First-principles data

Cd6SSeTe4 (P3m1), neutral Cd vacancy (site 6 of 6), 36-atom cell, from the pure elements / r2SCAN+D3(BJ)-ATM (remark: doubtful: it includes the strain energy of another functional's geometry) / formation energy 3.66 eV
InAlSb2 (P-4m2), neutral In vacancy, 32-atom cell, from the pure elements / MACE-MPA-0 (machine-learned potential) / formation energy 1.35 eV
wurtzite cadmium telluride (P6$_3$mc, #186), neutral Cu$_{\mathrm{i}}$, supercell size: 36 atoms, chemical potential limit: Te-rich / PET-MAD-S 1.6 (machine-learned potential) / formation energy 1.16 eV
Zr$_3$InCN (P$\bar{3}$m1, #164), neutral Zr$_{\mathrm{In}}$, 36-site supercell, all Δμ = 0 relative to the elemental phases / PET-OMAD-S (machine-learned potential) / formation energy 1.36 eV
Li2CaPbCl6 (R3), neutral Pb-on-Li antisite (site 2 of 2), 30-atom cell, from the pure elements / PBEsol / formation energy 3.58 eV
Sr2AgZn (P4/mmm), neutral Ag vacancy, 32-atom cell, from the pure elements / PBEsol / formation energy 0.55 eV
ordered HfS$_{1.5}$Te$_{0.5}$, neutral Te$_{\mathrm{S}}$ (site 3 of 3) in a sheet, 36-site supercell, all Δμ = 0 relative to the elemental phases / HSE06 (remark: doubtful: it includes the strain energy of another functional's geometry) / formation energy 1.20 eV
Pb$_4$SnTe$_5$ (Immm, #71), neutral Cu$_{\mathrm{i}}$, 30-site supercell, all Δμ = 0 relative to the elemental phases / PET-MAD-S 1.6 (machine-learned potential) / formation energy 1.04 eV
Li$_2$BaMnV$_2$O$_8$ (P$\bar{3}$, #147), neutral Va$_{\mathrm{O}}$ (4-fold site), 42-site supercell, all Δμ = 0 relative to the elemental phases / r²SCAN / formation energy 5.63 eV
Hf$_2$SnS$_5$Se, neutral Se$_{\mathrm{S}}$ (site 2 of 5) in a sheet, 27-site supercell, all Δμ = 0 relative to the elemental phases / r2SCAN+SOC (remark: doubtful: it includes the strain energy of another functional's geometry) / formation energy 0.23 eV
SrIrCuZn (R3m, #160), neutral Cu$_{\mathrm{Zn}}$, 32-site supercell, all Δμ = 0 relative to the elemental phases / PBEsol / formation energy 0.61 eV
Ti$_3$Ru$_8$Al$_5$ (I4mm, #107), neutral v$_{\mathrm{Ru}}$ (site 1 of 4), 32-site supercell, all Δμ = 0 relative to the elemental phases / PET-OMat-S (machine-learned potential) / formation energy 1.77 eV
W$_6$PCl$_{17}$ (Imm2, #44), neutral v$_{\mathrm{Cl}}$ (site 2 of 8), 24-site supercell, all Δμ = 0 relative to the elemental phases / r2SCAN+D3(BJ) / formation energy 3.12 eV
NaFeS$_2$O$_8$ (C2/m, #12), neutral H$_{\mathrm{i}}$, 36-site supercell, all Δμ = 0 relative to the elemental phases / r²SCAN (remark: not the ground state) / formation energy -0.40 eV
ScIr$_6$Si$_4$ (P$\bar{6}$m2, #187), neutral v$_{\mathrm{Ir}}$ (11-fold site), 33-site supercell, all Δμ = 0 relative to the elemental phases / OFR2 (remark: doubtful: it includes the strain energy of another functional's geometry) / formation energy 1.66 eV
Sr2Pt6BP (R-3m), neutral Sr vacancy, 30-atom cell, from the pure elements / OFR2 (remark: doubtful: it includes the strain energy of another functional's geometry) / formation energy 4.08 eV
InCr3VTe8 (R3m), neutral Te vacancy (next to 3 Cr), 26-atom cell, from the pure elements / MACE-MPA-0 (machine-learned potential) / formation energy 1.72 eV
Mg$_2$NiAg (P4/mmm, #123), neutral v$_{\mathrm{Ni}}$, 32-site supercell, all Δμ = 0 relative to the elemental phases / LDA (remark: doubtful: it includes the strain energy of another functional's geometry) / formation energy 0.43 eV
cesium tetrabromogallate (Pnma, #62), neutral v$_{\mathrm{Ga}}$, 24-site supercell, all Δμ = 0 relative to the elemental phases / BEEF-vdW (remark: doubtful: it includes the strain energy of another functional's geometry) / formation energy 4.87 eV
In$_3$AlN$_2$As$_2$ (Pm, #6), neutral As$_{\mathrm{In}}$ (site 2 of 6), 32-site supercell, all Δμ = 0 relative to the elemental phases / MACE-MPA-0 (machine-learned potential) / formation energy 0.67 eV
Mo$_4$S$_3$Se$_2$Te$_3$ (Pm, #6), neutral v$_{\mathrm{Mo}}$ (next to 4 S and 2 Te), 24-site supercell, all Δμ = 0 relative to the elemental phases / LDA (remark: doubtful: it includes the strain energy of another functional's geometry) / formation energy 4.94 eV
Y$_6$BiSe$_5$ (C2/m, #12), neutral B$_{\mathrm{i}}$, 36-site supercell, all Δμ = 0 relative to the elemental phases / r²SCAN / formation energy 2.67 eV
ordered AlAs$_{0.75}$Sb$_{0.25}$ (I2$_1$2$_1$2$_1$, #24), neutral H$_{\mathrm{i}}$, 32-site supercell, all Δμ = 0 relative to the elemental phases / BEEF-vdW (remark: doubtful: it includes the strain energy of another functional's geometry) / formation energy 2.03 eV
Mo$_2$NiAl$_9$ (P1, #1), neutral v$_{\mathrm{Al}}$ (site 1 of 5), 36-site supercell, all Δμ = 0 relative to the elemental phases / PBEsol / formation energy 1.59 eV